DFT results

N on C's site next to interstitial C in C (space group Fd-3m) (in its lowest form at each charge) was studied in HSE06, where its transition level above valence band (0/-1) equals 4.02 eV, its pressure coefficient of the transition level's height above the valence band (0/-1) equals 1 meV/GPa and its pressure coefficient of the transition level's depth below the conduction band (0/-1) equals 4 meV/GPa.